Computed values

## Mg30ZnFeO32 (P4/mmm), at a temperature of 600 K
r²SCAN+U results
lattice thermal conductivity along the a axis within a single 100 nm grain: 7.8 W/m·K
b-axis lattice thermal conductivity of a single 100 nm grain: 7.8 W/m·K
c-axis lattice thermal conductivity of a single 100 nm grain: 8.2 W/m·K

## HfP2Se6 (R3)
r²SCAN and r²SCAN+rVV10 results
remark: signs depend on the cell's orientation
electronic EO coefficient r22^el: 0.51 pm/V
electronic EO coefficient r33^el: -0.43 pm/V
electronic EO coefficient r41^el: 0.00 pm/V
electronic EO coefficient r11^el: -0.05 pm/V
electronic EO coefficient r51^el: 0.06 pm/V
electronic EO coefficient r13^el: 0.04 pm/V

## SrAg2V4O12 (P4/nbm)
hybrid DFT (HSE06) results
electronic dielectric constant: 3.97
index of refraction: 1.99
linear birefringence: 0.029
below-gap reflectance: 0.110
electronic polarizability: 32.8 Å³ per formula unit

## Ni2ScAsO6 (R3)
r²SCAN+U and HSE06 results
remark: signs depend on the cell's orientation
piezoelectric strain tensor component d11: -1.1 pC/N
piezoelectric strain tensor component d14: 0.4 pC/N
piezoelectric strain tensor component d15: 5.6 pC/N
piezoelectric strain tensor component d22: 1.4 pC/N
piezoelectric strain tensor component d31: 0.3 pC/N
piezoelectric strain tensor component d33: 1.1 pC/N